## silicon-I, interstitial Co atom (Co_i), charge 0, spin 1/2, about D3d symmetry, nucleus: Co with 6 Si at 2.33 Å, part of the defect and with the most spin
r2SCAN on HSE06 geometries results
remark: not checked against measurements; not HSE06's ground state
quadrupole coupling eQVzz/h of ⁵⁹Co: 205 MHz

## zinc-blende Si0.5Ge0.5 (F-43m), Co dopant on a Si site (Co_Si), an ordered alloy, charge 0, spin 1/2, about C3v symmetry, nucleus: Co with 4 Ge at 2.35 to 2.40 Å, part of the defect and with the most spin
DD-PBE0 on HSE06 geometries results
remark: not checked against measurements; may be spin-contaminated
quadrupole coupling eQVzz/h of ⁵⁹Co: -51.5 MHz

## c-boron nitride, Co dopant on a B site (Co_B), charge 0, spin 1, about Cs symmetry, nucleus: Co with 4 N at 1.77 to 1.79 Å, part of the defect and with the most spin
r2SCAN on HSE06 geometries results
remark: not checked against measurements; the sign means little, as η is near 1
quadrupole coupling eQVzz/h of ⁵⁹Co: -41.1 MHz